Simulation summary

formula, theory, remark, migration energy of the W–vacancy pair on Rh sites along [1-10] [eV], migration energy of the W–vacancy pair on Rh sites along [33-2] [eV]
W diffusion along the Σ11 [1-10] symmetric tilt boundary with a (113) boundary plane in fcc Rh, GGA-PBEsol, the same calculation in r2SCAN missed its lab check, 1.15, 2.20